Formula	Space group	Functional	Result
Ag$_{5}$Ni$_{3}$Cs	P4/nmm, tetragonal	r²SCAN	theoretical density 8.13 g/cc; formation energy ΔE$_{cp}$ relative to the most competing phases 221 meV/atom; cohesive energy per atom 3.00 eV atom⁻¹; electronic density of states at the Fermi level N(E$_{F}$) 0.57 per eV per atom
HfSiF$_{8}$	P-1, triclinic	r2SCAN+rVV10	theoretical density 4.33 g/cc; formation energy ΔE$_{cp}$ relative to the most competing phases 39 meV/atom; cohesive energy per atom 5.58 eV atom⁻¹
Au6AlP3	P-3	r2SCAN+rVV10	theoretical density 11.51 g/cc; formation energy ΔE$_{cp}$ relative to the most competing phases 142 meV/atom; cohesive energy per atom 3.78 eV atom⁻¹; electronic density of states at the Fermi level N(E$_{F}$) 0.23 per eV per atom
Cr$_{4}$FeLiS$_{8}$	P-1, triclinic	r²SCAN	theoretical density 3.68 g/cc; formation energy ΔE$_{cp}$ relative to the most competing phases 45 meV/atom; cohesive energy per atom 4.14 eV atom⁻¹
Bi$_{2}$NbSb	Pccm, orthorhombic	r2SCAN+rVV10	theoretical density 9.88 g/cc; formation energy ΔE$_{cp}$ relative to the most competing phases 83 meV/atom; cohesive energy per atom 3.77 eV atom⁻¹; electronic density of states at the Fermi level N(E$_{F}$) 0.35 per eV per atom
CrCuF$_{8}$	Cmcm, orthorhombic	r2SCAN+U+rVV10	theoretical density 3.20 g/cc; formation energy ΔE$_{cp}$ relative to the most competing phases 27 meV/atom
UAgSmO$_{5}$	P2$_{1}$/c, monoclinic	r²SCAN	theoretical density 8.15 g/cc; formation energy ΔE$_{cp}$ relative to the most competing phases 13 meV/atom
NbSnO$_{3}$	Fd-3m, cubic	r2SCAN+rVV10	theoretical density 5.94 g/cc; formation energy ΔE$_{cp}$ relative to the most competing phases 158 meV/atom; cohesive energy per atom 5.97 eV atom⁻¹; electronic density of states at the Fermi level N(E$_{F}$) 0.41 per eV per atom
half-Heusler IrZrSb	-	r²SCAN	theoretical density 10.61 g/cc; formation energy ΔE$_{cp}$ relative to the most competing phases -350 meV/atom; cohesive energy per atom 6.23 eV atom⁻¹
BaLiB$_{8}$	P4mm, tetragonal	r²SCAN	theoretical density 3.71 g/cc; formation energy ΔE$_{cp}$ relative to the most competing phases 19 meV/atom; cohesive energy per atom 5.73 eV atom⁻¹; electronic density of states at the Fermi level N(E$_{F}$) 0.09 per eV per atom
Bi$_{4}$Pd$_{3}$Rh$_{2}$	Amm2, orthorhombic	r2SCAN+rVV10	theoretical density 12.25 g/cc; formation energy ΔE$_{cp}$ relative to the most competing phases 27 meV/atom; cohesive energy per atom 4.13 eV atom⁻¹; electronic density of states at the Fermi level N(E$_{F}$) 0.54 per eV per atom
Hg$_{2}$Ag$_{3}$LiGe$_{2}$Te$_{8}$	P-4, tetragonal	r2SCAN+rVV10	theoretical density 6.28 g/cc; formation energy ΔE$_{cp}$ relative to the most competing phases 15 meV/atom; cohesive energy per atom 2.73 eV atom⁻¹